Calculated properties

GeSi$_{2}$ in C2/m; HSEsol; calculated width of the largest electronic gap close to E$_{F}$ 1.031 eV; calculated highest occupied to lowest unoccupied eigenvalue gap 1.031 eV
ScCu$_{2}$GaO$_{4}$ in P$\bar{3}$m1, Cd-on-Ga substitution, substitution level 1/4; r2SCAN0; calculated width of the largest electronic gap close to E$_{F}$ 2.588 eV; calculated highest occupied to lowest unoccupied eigenvalue gap 0.000 eV; total spin magnetic moment of the cell 1 μB; largest atomic spin magnetic moment 0.176 μB